With HSE06, we obtain for CoI3 in R-3 (at 6 GPa) a calculated band gap of 1.04 eV.
With HSE06, we obtain for Na2S3 in Fdd2 a calculated smallest direct gap of 2.986 eV.
Calculations on Be3N2 in P63/mmc (-1.2% biaxial strain in the (0001) plane) with HSE06 yield a lowest optical phonon at the zone centre (negative if imaginary) of 249.1 cm⁻¹.
Calculations on Al4BSb5 in Imm2 with N12 (remark: doubtful) yield an electron effective mass of 0.12 m_e.